Computed values

r2SCAN+rVV10 gives tetragonal HfO2 (P42/nmc) whose cation sites are 12.5% La and 6.25% Si and whose O sites are 3.12% vacant for charge compensation (stress-free, one quasi-random Hf26La4Si2O62 cell) (remark: the tetragonal cell is distorted, and is tetragonal only on average) a density of 9.460 g/cm³ and an effective polar phonon frequency of 264 cm-1.

r2SCAN+rVV10 predicts that Sr-Ta co-doped m-HfO2 (P21/c), 3.12 cat% Sr and 6.25 cat% Ta (stress-free, one quasi-random Hf29Ta2SrO64 cell) has a density of 10.040 g/cm³ and an effective polar phonon frequency of 339 cm-1.

DFT (PBEsol) gives amorphous Ru48Mo12N40 (melt-quenched) (remark: some light atoms bonded to each other; not fully relaxed; a learned potential made the glass) a density of 9.19 g/cm³.

rev-vdW-DF2 predicts that solid Cr(C9H14Si)2 (C9H14Si has SMILES C[Si](C)(C)c1ccccc1) (molecular crystal, space group P212121, 4 formula units per primitive cell) has a density of 1.290 g/cm³, a shortest lattice constant of 6.453 Å, a middle lattice constant of 16.656 Å and a longest lattice constant of 16.891 Å.